monoclinic stannous oxalate (space group C2/c) | r2SCAN+rVV10 | min. Sn–1NN distance 2.243 Å | maximum distance from Sn to its first-shell neighbors 2.384 Å
orthorhombic CoFe5 (space group Amm2) | PBEsol+DMFT | largest persistent d-electron local moment in the paramagnet 0.506 μB | maximum equal-time d-shell moment 1.908 μB | quasiparticle mass renormalization 1.597
tetragonal CrFe2Ni5 (space group I4/mmm), biaxial ε∥ = -3%, (001) plane | DFT (PBEsol) (remark: doubtful) | DOS within ~0.2 eV of EF 0.914 states/eV per atom | near-EF spin polarization -64.21 % | highest spin magnetic moment among all atomic sites 2.402 μB | strain energy 19.61 meV/atom | average in-plane normal stress (+ tensile, − compressive) -10.33 GPa
rhombohedral magnesium hafnate (space group R-3) | DFT (PBEsol) (remark: doubtful) | hole effective mass mh* harmonically averaged over directions 2.082 mₑ
rhombohedral In4Ga3P3As4 (space group R3m), at 3 gigapascals | DFT (PBEsol) | atomic volume 23.6 Å^3/atom
trigonal Al2B6N5P3 (space group P3m1), uniaxial strain ∥ [1-100]: -2% | DFT (PBEsol) | calculated energy band gap 0.00 eV
monoclinic Ba2HfSe4 (space group P2_1/m) | DFT (PBEsol) | atomic volume 32.0 Å^3/atom
hexagonal Cu10AlPt (space group P-62m) | DFT (PBEsol) | DOS within ~0.4 eV of EF 0.361 states/eV per atom
cubic calcium fluorotitanate (space group Fm-3m) | DFT (PBEsol) (remark: doubtful) | effective mass of electrons 4.35 mₑ
trigonal SrCuO6I (space group P-31c), biaxial ε∥ = -2%, (0001) plane | r2SCAN meta-GGA | strain energy 8.592 meV/atom | average in-plane normal stress (+ tensile, − compressive) -4.895 GPa
orthorhombic Ba2BiTaO6 (space group Pmm2), uniaxial strain ∥ [010]: -1% | DFT (PBEsol) | maximum distance from Bi to its first-shell neighbors 2.396 Å | average Poisson strain 0.456 %
tetragonal TlAuSe (space group P4/nmm) | r2SCAN+rVV10 | volumetric mass density 10.90 g/cm³ | average nearest-neighbor distance 2.921 Å | cell length a 4.119 Å | cell length c 8.627 Å | average of the 4 shortest interatomic distances from the Au site 2.812 Å
trigonal BTe (space group P-3m1) | r2SCAN+D3(BJ) | median of the optical transition energies 4.936 eV
tetragonal CrRuFe2 (space group P4/mmm), uniaxial strain ∥ [110]: +2.4% | BEEF-vdW (remark: doubtful) | DOS within ~0.2 eV of EF 1.205 states/eV per atom | avg. Fermi velocity vF 3.046 10⁵ m/s | near-EF spin polarization -26.24 % | highest spin magnetic moment among all atomic sites 2.224 μB | strain energy 5.063 meV/atom | σ_uniaxial (tensile > 0) 5.255 GPa
orthorhombic URh2Si2 (space group Fmmm) | r2SCAN meta-GGA | DOS within ~0.4 eV of EF 0.570 states/eV per atom | highest spin magnetic moment among all atomic sites 2.226 μB [expt.: URh2Si2 (ThCr2Si2 type, I4/mmm): ordered moment = 1.95 μB (for U)]
monoclinic Zr2Hf2S7Se (space group Cm), at 8 gigapascals | SG4 | atomic volume 19.6 Å^3/atom
orthorhombic tetrafluoromethane (space group Fdd2) | rev-vdW-DF2 | calculated lowest direct bandgap 9.187 eV
orthorhombic Cd8SeTe7 (space group Pmm2) | DFT-LDA (remark: doubtful: it includes the strain energy of another functional's geometry) | E_f -0.36 eV atom⁻¹
rhombohedral Cd3ZnS4 (space group R-3m) | PBEsol+D3 | atomic volume 18.3 Å^3/atom
orthorhombic ZrNb3AlN5 (space group Imm2) | TM | DOS within ~0.2 eV of EF 0.418 states/eV per atom
tetragonal MgSn3O4 (space group P4mm), at 0.5 gigapascals | r2SCAN+D3(BJ) | effective mass of electrons 0.44 mₑ
cubic Au3Sn (space group Fm-3m) | TM | atomic volume 18.7 Å^3/atom
monoclinic La3Al15Hf5O37 (space group Cc) | r2SCAN meta-GGA (remark: doubtful: the cell isn't fully relaxed) | effective mass of electrons 4.07 mₑ
trigonal Cr3Co4Sn2 (space group P-3m1) | r2SCAN meta-GGA (remark: not the ground state) | DOS within ~0.2 eV of EF 0.626 states/eV per atom | near-EF spin polarization 65.40 % | highest spin magnetic moment among all atomic sites 2.594 μB